compound  system  method  remark  result
Si3H8 adsorbed on Cl-precovered (8.9 nm⁻²) Si-terminated Mo3Si(110)  surface cell area 1.35 nm²  rev-vdW-DF2  this method missed its lab check on clean surfaces  chemisorption or physisorption energy (negative if bound) -0.38 eV
H2O adsorbed on Ir(211) precovered with 1.6 acac per nm²  1.82 nm² cell, acac: acetylacetonate  r2SCAN+rVV10//rev-vdW-DF2  the same calculation in rev-vdW-DF2 missed its lab check on clean surfaces; the layer rearranges into a lower form than its reference; the search may have missed a lower arrangement of the layer  chemisorption or physisorption energy (negative if bound) -1.00 eV
BCl3 on fluorinated wurtzite ZnO(0001) (5.6 bridging F/nm²)  non-dissociative adsorption, θ = 0.92 nm⁻²  ωB97M-V//r2SCAN+rVV10  not checked against measurements; the slab has an unscreened polarization field; a bond of the surface opens  E_slab+ads − E_slab − E_ads,free -2.25 eV
SiH3(NiPr2) adsorbed on monolayer WS2 (freestanding)  non-dissociative adsorption, θ = 0.72 nm⁻²  r2SCAN+rVV10  not checked against measurements  E_slab+ads − E_slab − E_ads,free -0.53 eV
Sc(Me-amd)3 adsorbed on Al/Sc-terminated Al3Sc(111) precovered with 6.9 H per nm²  2.03 nm² cell, Me-amd: N,N'-dimethylacetamidinate  optB88-vdW//rev-vdW-DF2  the same calculation in rev-vdW-DF2 missed its lab check on clean surfaces; the search may have missed a lower arrangement of the layer  chemisorption or physisorption energy (negative if bound) -2.20 eV
trimethylsilane (3MS) adsorbed on clean aluminum(111)  non-dissociative adsorption, θ = 0.91 nm⁻²  rev-vdW-DF2  the same calculation in r2SCAN+rVV10 missed its lab check  E_slab+ads − E_slab − E_ads,free -0.41 eV
acetic acid adsorbed on GaN(0001), with H on three in four of the top Ga atoms  non-dissociative adsorption, θ = 0.95 nm⁻²  r2SCAN+rVV10  not checked against measurements; the slab has an unscreened polarization field; at best metastable, as a reacted form is lower in r2SCAN+rVV10  E_slab+ads − E_slab − E_ads,free -1.67 eV
H2 adsorbed on Si-terminated PtSi(011) (axes b < a < c) precovered with 15.8 Si per nm²  1.58 nm² cell  r2SCAN+rVV10//rev-vdW-DF2  the same calculation in rev-vdW-DF2 missed its lab check on clean surfaces; the search may have missed a lower arrangement of the layer  chemisorption or physisorption energy (negative if bound) -0.06 eV
ClF3 on aminated m-HfO2(001) (3.8 bridging NH2 and 3.8 bridging OH per nm²)  non-dissociative adsorption, θ = 0.95 nm⁻²  ωB97M-V//r2SCAN+rVV10  not checked against measurements; the surface is metastable, as it has a lower form; at best metastable, as a reacted form is lower in r2SCAN+rVV10  E_slab+ads − E_slab − E_ads,free -0.44 eV
N2 on bare C-type (bixbyite) In2O3(111)  non-dissociative adsorption, θ = 0.56 nm⁻²  HSE06-D3//r2SCAN+rVV10  -  E_slab+ads − E_slab − E_ads,free -0.23 eV
HI(ads) on Ru(0001) at a preadsorbed hfac coverage of 1.3 nm⁻²  1.59 nm² cell, hfac: hexafluoroacetylacetonate  RPBE//rev-vdW-DF2  the same calculation in rev-vdW-DF2 missed its lab check on clean surfaces  chemisorption or physisorption energy (negative if bound) -0.25 eV
CO2 adsorption on the Ru/Si-terminated CsCl-type RuSi(110) surface bearing 12.3 O per nm²  surface cell area 0.97 nm²  r2SCAN+rVV10//rev-vdW-DF2  the same calculation in rev-vdW-DF2 missed its lab check on clean surfaces; the surface itself rearranges; the layer has a lower arrangement that the search missed; the search may have missed a lower arrangement of the layer; may include a further rebuilding of the surface  chemisorption or physisorption energy (negative if bound) -0.30 eV; shift in adsorption energy vs. the clean surface (positive if weaker) -0.07 eV
atomic Cl adsorbed on Rh(211) precovered with 5.6 Cl per nm²  1.07 nm² cell  r2SCAN+rVV10//rev-vdW-DF2  the same calculation in rev-vdW-DF2 missed its lab check on clean surfaces; the slab's lower magnetic state isn't used  chemisorption or physisorption energy (negative if bound) -3.12 eV; shift in adsorption energy vs. the clean surface (positive if weaker) 0.93 eV
Ti(N(CH3)2)2Cl2 adsorbed on Al-terminated Al3Ti(110) precovered with 2.9 N(CH3)2 per nm²  surface cell area 1.4 nm²  RPBE//rev-vdW-DF2  the same calculation in rev-vdW-DF2 missed its lab check on clean surfaces; the layer rearranges into a higher form than its reference, and a lower one may exist  chemisorption or physisorption energy (negative if bound) 2.22 eV; shift in adsorption energy vs. the clean surface (positive if weaker) 2.38 eV
adsorbed SiH2I2 on Sc–Si-terminated ScSi(010) (lattice constants ordered c < a < b)  -  optB88-vdW//rev-vdW-DF2  the same calculation in rev-vdW-DF2 missed its lab check; an adsorbate has partly split; some starts fell apart, so it may be short-lived  chemisorption or physisorption energy (negative if bound) -3.42 eV; reaction energy to form it from the gases HI, SiH4 and H2 -4.79 eV
NF3 adsorbed on Cl-terminated Si(111), with one Cl on each top Si atom  non-dissociative adsorption, θ = 0.87 nm⁻²  HSE06-D3//r2SCAN+rVV10  not checked against measurements  E_slab+ads − E_slab − E_ads,free -0.09 eV
MoO2Cl2 adsorbed on Si-terminated tetragonal MoSi2(112) precovered with 5.6 I per nm²  1.24 nm² cell  r2SCAN+rVV10//rev-vdW-DF2  the same calculation in rev-vdW-DF2 missed its lab check on clean surfaces; the surface itself rearranges; the layer rearranges into a higher form than its reference, and a lower one may exist; the search may have missed a lower arrangement of the layer  chemisorption or physisorption energy (negative if bound) -2.14 eV
CHCOH adsorbate on Al/Cu-terminated η2-CuAl(001) slab (axes b < c < a)  -  r2SCAN+rVV10//rev-vdW-DF2  the same calculation in rev-vdW-DF2 missed its lab check  chemisorption or physisorption energy (negative if bound) -2.65 eV; reaction energy to form it from the gases CH4, H2O and H2 3.34 eV
ZrCl4 adsorbed on GaAs(100)-(2×2), ending in As dimers with one H each  coverage 0.78 per nm², intact  ωB97M-V//r2SCAN+rVV10  not checked against measurements  E_slab+ads − E_slab − E_ads,free -1.07 eV
atom of iodine bound to the silicon-terminated (111) face of CoSi2 already covered with 9.0 chlorine atoms per square nanometer  surface cell area 1.12 nm²  optB88-vdW//rev-vdW-DF2  the same calculation in rev-vdW-DF2 missed its lab check on clean surfaces; the surface itself rearranges; the layer rearranges into a higher form than its reference, and a lower one may exist; may include a further rebuilding of the surface  chemisorption or physisorption energy (negative if bound) -1.37 eV; shift in adsorption energy vs. the clean surface (positive if weaker) 1.09 eV
cyclo[CH2CH2CH2CHCH] species on the Al-terminated (110) face of D0₂₃-ZrAl3  -  optB88-vdW//rev-vdW-DF2  the same calculation in rev-vdW-DF2 missed its lab check  chemisorption or physisorption energy (negative if bound) -1.07 eV; energy of formation from CH4(g) and H2(g) 3.74 eV
NiCp(NO) adsorbed on Ni-terminated δ-Ni2Si(100) (axes b < a < c) precovered with 2.9 N(CH3)2 per nm²  surface cell area 1.05 nm²  rev-vdW-DF2  this method missed its lab check on clean surfaces; the layer rearranges into a higher form than its reference, and a lower one may exist; an adsorbate's ring lies on the surface, and has nearly left its metal  chemisorption or physisorption energy (negative if bound) -2.20 eV; shift in adsorption energy vs. the clean surface (positive if weaker) 0.74 eV
WCl6 on Si-terminated tetragonal WSi2(112) with 6.4 preadsorbed Cl atoms per nm²  surface cell area 1.24 nm²  optB88-vdW//rev-vdW-DF2  the same calculation in rev-vdW-DF2 missed its lab check on clean surfaces; the surface itself rearranges; it may split as it lands; a ligand has nearly left the adsorbed molecule; the layer has a lower arrangement that the search missed; may include a further rebuilding of the surface  chemisorption or physisorption energy (negative if bound) -0.90 eV
CoCp(CO)2 adsorbed on Co/Si-terminated CoSi(100) precovered with 15.4 H per nm²  surface cell area 1.56 nm²  r2SCAN+rVV10//rev-vdW-DF2  the same calculation in rev-vdW-DF2 missed its lab check on clean surfaces; the slab's lower magnetic state isn't used  chemisorption or physisorption energy (negative if bound) -1.68 eV; shift in adsorption energy vs. the clean surface (positive if weaker) 0.82 eV
Si3H8/C54-TiSi2(111) (Si termination, N(CH3)2 precoverage 3.7 nm⁻²)  surface cell area 1.36 nm²  r2SCAN+rVV10//rev-vdW-DF2  the same calculation in rev-vdW-DF2 missed its lab check on clean surfaces; an adsorbed state may be short-lived; it may split as it lands  chemisorption or physisorption energy (negative if bound) -0.41 eV
SiMe4 adsorbed on bare In0.5Ga0.5As(110)  non-dissociative adsorption, θ = 0.69 nm⁻²  r2SCAN+rVV10  this method missed its lab check; the alloy is an ordered stand-in  E_slab+ads − E_slab − E_ads,free -0.51 eV
ZnEt2 adsorbed on Ge(100)-(2×1), with one SH and one H on each dimer, and every SH on the same side of the row  non-dissociative adsorption, θ = 0.78 nm⁻²  r2SCAN+rVV10  not checked against measurements; at best metastable, as a reacted form is lower in r2SCAN+rVV10  E_slab+ads − E_slab − E_ads,free -0.68 eV
RuCl2(CO)3 adsorbed on the Al-terminated RuAl(100) surface precovered with 14.9 Al atoms/nm²  surface cell area 1.61 nm²  r2SCAN+rVV10//rev-vdW-DF2  the same calculation in rev-vdW-DF2 missed its lab check on clean surfaces; the surface itself rearranges; it may split as it lands; the layer is metastable  chemisorption or physisorption energy (negative if bound) -4.61 eV
NH3 adsorbate on Al/Cu-terminated θ-phase CuAl2(101)  -  RPBE//rev-vdW-DF2  the same calculation in rev-vdW-DF2 missed its lab check  chemisorption or physisorption energy (negative if bound) -0.50 eV
HI adsorbed on the Si-terminated TaSi2(10-12) surface precovered with 7.9 Si atoms/nm²  surface cell area 1.53 nm²  RPBE//rev-vdW-DF2  the same calculation in rev-vdW-DF2 missed its lab check on clean surfaces  chemisorption or physisorption energy (negative if bound) 0.12 eV; shift in adsorption energy vs. the clean surface (positive if weaker) 0.08 eV
MoCl5 adsorbed on Mo(321) precovered with 10.8 H per nm²  1.11 nm² cell  optB88-vdW//rev-vdW-DF2  the same calculation in rev-vdW-DF2 missed its lab check on clean surfaces; it may split as it lands  chemisorption or physisorption energy (negative if bound) -5.13 eV
ZrCp(NMe₂)₃ on the bare (100) face of Cu  non-dissociative adsorption, θ = 0.99 nm⁻²  vdW-DF2  the same calculation in r2SCAN+rVV10 missed its lab check  E_slab+ads − E_slab − E_ads,free -0.77 eV